- α-cristobalite SiO<sub>2</sub>(101) with 4.9 single Si-OH groups per nm², reaction Ge-O-H* + Hf(NMe2)4 → Ge-O-Hf(NMe2)3* + HNMe2 (next cycle's ligand exchange; following O-H* + GeCl4 → O-GeCl3* + HCl and then O-GeCl3* + H2O → O-GeCl2(OH)* + HCl and then O-GeCl2(OH)* + H2O → O-GeCl(OH)2* + HCl and then O-GeCl(OH)2* + H2O → O-Ge(OH)3* + HCl; the grafted Ge is bonded to one O of the surface), 1.63 nm² cell: r²SCAN+rVV10 (remark: not checked against measurements) adsorption energy of the reactant before it reacts (negative values mean binding) -1.55 eV, reaction energy at the most stable site found, from separated reactants to separated products -1.51 eV, energy of reaction from isolated reactants to adsorbed products, before any product desorbs -1.35 eV
- clean Si(001)-(2×1), reaction SnH4(g) → SnH3* + H* (dissociative adsorption) at the two atoms of one dimer (bare Si and bare Si), 2.36 nm² cell: rev-vdW-DF2//r²SCAN+rVV10 (remark: not checked against measurements) adsorption energy of the reactant before it reacts (negative values mean binding) -0.60 eV, E(product) − E(separated reactants) -2.36 eV